Calculated properties

| Crystal | Space group | Case | Theory | Remark | Formation energy [eV] |
|---|---|---|---|---|---|
| monoclinic Li2MnO3 | - | neutral Li vacancy (V_Li) (site 1 of 3), 36-atom cell, from the pure elements | WC | doubtful: it includes the strain energy of another functional's geometry | 4.41 |
| AsB | I-4m2 | neutral O in an interstitial position (O_i), under -0.8% of biaxial strain in the (001) plane, 32-atom cell, B-rich | MACE-MPA-0 (machine-learned potential) | - | -0.48 |
| rock salt LaSb | - | neutral Sb vacancy (V_Sb), 32-atom cell, La-rich | DFT (LDA) | - | 0.62 |
| ordered Ga1.5Al0.5O3 | Cm | neutral antisite Al on the Ga sublattice (Al_Ga) (site 3 of 3), 30-atom cell, from the pure elements | MS2 | doubtful: it includes the strain energy of another functional's geometry | -2.81 |
| Mg2TiSiO6 | R3 | neutral Mg vacancy (site 2 of 2), 40-atom cell, from the pure elements | MACE-MPA-0 (machine-learned potential) | - | 7.27 |
| S2Sn | Fd-3m | neutral S vacancy (V_S), 24-atom cell, S-rich | PET-OMAD-S (machine-learned potential) | - | 1.65 |
| La2O3 | P6/mmm | neutral La vacancy, under +2% of biaxial strain in the (0001) plane, 30-atom cell, La-rich | PBE+D3(BJ) | doubtful | 10.42 |
| ordered SrIn0.5Al3.5 | C2 | neutral H in an interstitial position (H_i), 30-atom cell, from the pure elements | vdW-DF-C09 | doubtful: it includes the strain energy of another functional's geometry | 0.20 |
| Hf3N8Si3 | R3 | neutral Si vacancy (V_Si), 28-atom cell, from the pure elements | SevenNet-l3i5+D3(BJ) (machine-learned potential) | - | 6.97 |
| TiIrSi2 | P21/m | neutral Ir-on-Si antisite (6-fold site), 32-atom cell, from the pure elements | DFT-PBEsol | - | 0.66 |
| Mo2S2Se4W | - | neutral Mo vacancy (V_Mo) (next to 6 Se) in a sheet, 27-atom cell, from the pure elements | DFT (LDA) | doubtful: it includes the strain energy of another functional's geometry | 5.89 |
| ordered Sc0.75Ga0.25N | P4/mmm | neutral antisite Ga on the Sc sublattice (Ga_Sc) (site 2 of 2), 32-atom cell, from the pure elements | DFT-PBEsol | - | 4.29 |